crystal, symmetry, case, method, remark, energy relative to the P1 order with 100% unlike pairs [meV/atom]
CdHgV2O6, P1, P1 order with 50% unlike pairs, DFT-HSE06, doubtful: it includes the strain energy of another functional's geometry, -3.192